First-principles data

According to HSE, a (100)-oriented surface of tetragonal FeRu2V5 in I4/mmm, #139 (10.3 Å thick) has a DOS within ~0.2 eV of EF of 0.522 states/eV per atom.
According to PBEsol+D3(BJ), a (100)-oriented surface of tetragonal SrTe3 in P-421m, #113 (7.8 Å thick) has an electron affinity of 4.21 eV.
At the PET-OMAD-S (machine-learned potential) level, orthorhombic AuCu8 in Immm, #71 shows a Debye temperature from elastic constants of 311.2 K.
According to N12, an Au dopant on a Ta site in β-TaNO (site fraction 1/8) has a substitutional energy of 10.31 eV.
According to r²SCAN, Hf substituting for Zr (site 1 of 2) in Zr2Ti3NbN6 in P3m1 (1 in 8) has an a of 3.094 Å, a unit-cell parameter c of 15.24 Å, a doped-site bond distance d_avg, averaged over the 6 nearest neighbours of 2.215 Å and a per-atom volume change ΔV/V0 of -0.149 %.
According to vdW-DF3-opt1, a (111)-oriented surface of L12 Rh3Ta (8.9 Å thick) has a DOS within ~0.2 eV of EF of 1.035 states/eV per atom.
At the MACE-MPA-0 (machine-learned potential) level, YNi2In in P63/mmc shows an elastic stiffness constant C44 of 39.47 GPa, a Poisson's ratio (Hill) of 0.298, an isotropic aggregate VP of 4.084 km/s, a S-wave velocity of the polycrystalline material of 2.190 km/s and a Debye temperature from elastic constants of 276.3 K.
According to BLYP, a neutral Se-on-Ag antisite in a sheet of AgSeO3 (20-atom cell) has an E_vac − EF of 5.35 eV.